Simulation summary

orthorhombic copper(II) selenide, Br_Se center (4-fold site), 1-in-18 replacement | r²SCAN | substitution energy E_sub: 0.1 eV
Ba3Ru2NiO9 (space group P-3m1, #164), Co_Ru center, 1-in-4 replacement | r2SCAN+rVV10 (remark: not the ground state) | substitution energy E_sub: 1.9 eV